F_O in a-InGaZnO4 (O site originally coordinated by two Ga (1.86, 1.90 Å), one Zn (2.06 Å) and one In (2.29 Å)) was studied in hybrid DFT (HSE06) (remark: a learned potential made the glass; not checked against measurements; one site in one model), where its Fermi level, counted upwards from the conduction band minimum, at which the ion takes two electrons and parts into a neutral O vacancy and a distant ion (charge +1) equals 0.50 eV.
Within DD-PBE0, one F atom replacing one O atom in amorphous In-Ga-Zn oxide (In:Ga:Zn atomic ratio 2:1:1) (oxygen site, original nearest neighbors: Zn 1.97 Å, In 2.16 Å, In 2.18 Å, In 2.26 Å) (remark: a learned potential made the glass; not checked against measurements; one site in one model) is found to have a Fermi level, counted upwards from the conduction band minimum, at which the ion takes two electrons and parts into a neutral O vacancy and a distant ion (charge +1) of 0.45 eV.
the Cl_O defect in a-In-Ga-O (In/Ga = 1/5) (site: O, original bonds: O–Ga 1.87 Å, O–Ga 1.89 Å, O–In 2.13 Å) was studied in DFT (r2SCAN) (remark: a learned potential made the glass; not checked against measurements; one site in one model; includes a lasting rearrangement of the glass), where its Fermi level, counted upwards from the conduction band minimum, at which the ion takes two electrons and parts into a neutral O vacancy and a distant ion (charge +1) equals 0.55 eV.
F on O's site in amorphous Ga-Zn oxide (Ga:Zn = 5:1) (at an O site originally bonded to Ga at 1.85 Å, Ga at 1.85 Å, Ga at 1.89 Å) was studied in DD-PBE0 (remark: a learned potential made the glass; not checked against measurements; one site in one model; it settled at another place or with other bonds), where its Fermi level, counted upwards from the conduction band minimum, at which the ion takes two electrons and parts into a neutral O vacancy and a distant ion (charge +1) equals -0.68 eV.
Within DD-PBE0, one F atom replacing one O atom in amorphous In-Ga-Zn oxide (In:Ga:Zn atomic ratio 2:3:1) (O site, originally CN = 4 with r(Ga–O) = 1.86, 2.06 Å and r(In–O) = 2.20, 2.23 Å) (remark: a learned potential made the glass; not checked against measurements; one site in one model) is found to have a Fermi level, counted upwards from the conduction band minimum, at which the ion takes two electrons and parts into a neutral O vacancy and a distant ion (charge +1) of -0.11 eV.
F on O's site in amorphous In-Ga-Zn oxide (In:Ga:Zn = 1:4:1) (at an O site originally bonded to Ga at 1.81 Å, Ga at 1.91 Å, In at 2.12 Å) was studied in DFT (r2SCAN) (remark: a learned potential made the glass; not checked against measurements; one site in one model), where its Fermi level, counted upwards from the conduction band minimum, at which the ion takes two electrons and parts into a neutral O vacancy and a distant ion (charge +1) equals 0.80 eV.
the F_O defect in a-Ga-Zn-O (Ga/Zn = 1/5) (at the oxygen site with four zinc nearest neighbours at 1.90, 1.95, 1.99 and 2.06 Å prior to defect formation) was studied in hybrid DFT (HSE06) (remark: a learned potential made the glass; not checked against measurements; one site in one model), where its Fermi level, counted upwards from the conduction band minimum, at which the ion takes two electrons and parts into a neutral O vacancy and a distant ion (charge +1) equals 0.16 eV.
Within DFT (r2SCAN), one F atom replacing one O atom in amorphous In-Ga-Zn oxide (In:Ga:Zn atomic ratio 1:2:1) (mean of the values at the individual sites) (remark: a learned potential made the glass; not checked against measurements; the sites that gave a value needn't be typical) is found to have a Fermi level, counted upwards from the conduction band minimum, at which the ion takes two electrons and parts into a neutral O vacancy and a distant ion (charge +1) of 0.70 eV.